Simulation summary

Task: estimate the GGA-PBEsol result for the (11-20) face of MgPbSe2 in No. 160 (slab thickness = 12.0 Å).
Answer: electron affinity 3.3 eV

Q: What does r²SCAN give for the point defect Mn_W (6-fold site) in HfW2 in No. 194 (site fraction 1/24)?
A: The unit cell dimension a is 5.381 Å, the c-axis lattice parameter is 8.625 Å, the ⟨d⟩ from the doped site to its 6 NNs is 2.614 Å and the change in average atomic volume is -0.981 %.

Q: What does HSE give for the (100) face of BaPt2GeBi in No. 11 (slab thickness = 9.5 Å) (remark: doubtful: it includes the strain energy of another functional's geometry)?
A: The surface energy per unit area is 0.6 J m⁻².

Task: estimate the GGA-PBEsol result for the point defect Ni_Al^× (next to 6 Ni) in Hf2PdNi3Al2 in No. 156 (32 atoms per supercell, pure elements as reference).
Answer: defect formation enthalpy ΔH_f 1.4 eV

Q: What does r²SCAN give for the point defect P_Se in stannite-type copper cadmium tin selenide (site fraction 1/16)?
A: The calculated gap between the highest occupied and lowest unoccupied levels is 0.000 eV.

Task: estimate the GGA-PBEsol result for Na3Ce2C4O12F in P63/mmc.
Answer: net spin moment 0.1 μB per atom

Task: estimate the DD-PBE0 result for a neutral Pb interstitial in Ba3Ti2PbO9 in P-3m1 (30-atom cell).
Answer: calculated maximum gap around the Fermi energy 3.257 eV and calculated gap between the highest occupied and lowest unoccupied levels 3.257 eV

Task: estimate the r2SCAN+rVV10+SOC result for the point defect Sn_Bi in Y4Bi3 in No. 220 (site fraction 1/12).
Answer: DOS near E_F (about ±0.4 eV) 0.925 states/eV per atom

Task: estimate the HSE result for the point defect C_i^× in Hf3GaN2 in No. 194 (48 atoms per supercell, pure elements as reference) (remark: doubtful: it includes the strain energy of another functional's geometry).
Answer: defect formation enthalpy ΔH_f 2.4 eV

Q: What does PET-OMat-S (machine-learned potential) give for Cs4CrSe3S in Cm?
A: The Voigt–Reuss–Hill shear modulus is 5.39 GPa, the Hill-averaged Young's modulus is 14.09 GPa, the largest normal-mode wavenumber at the simulation cell's Brillouin-zone center is 388.8 cm^-1, the energy of mixing ΔE_mix (reference states: Cs4CrSe4 and Cs4CrS4, both in space group I-42m) is 0.127 meV/atom, the Hill-averaged Poisson ratio is 0.308 and the longitudinal sound speed in the polycrystalline material is 2.258 km s⁻¹.

Task: estimate the HLE17 result for the point defect Ni_N in silver tetracyanoborate in No. 215 (site fraction 1/16).
Answer: cell spin magnetic moment 0.998 μB and maximum local spin moment 0.677 μB

Q: What does PET-MAD-S 1.6 (machine-learned potential) give for Zn substituting for Ga in Be2CuGaTe4 in I-42m (1 in 4)?
A: The ΔE_sub is 0.0 eV.

Q: What does r2SCAN+D3(BJ) give for As substituting for S in 2H-SnS2 in P-3m1 (1 in 18)?
A: The unit cell dimension a is 3.691 Å, the c-axis lattice parameter is 5.752 Å, the ⟨d⟩ from the doped site to its 3 NNs is 2.663 Å and the change in average atomic volume is -1.388 %.

Q: What does r²SCAN give for the point defect Ag_Au in AuCu2 in No. 139 (11.1% Ag doping) (remark: doubtful)?
A: The DOS near E_F (about ±0.4 eV) is 0.258 states/eV per atom.

Task: estimate the GGA-PBEsol result for SrBiAs in No. 63.
Answer: E_f -0.7 eV per atom

Task: estimate the PET-OMat-S (machine-learned potential) result for Sr3CoC3N3 in P63/m.
Answer: volume per atom 18 Å³/atom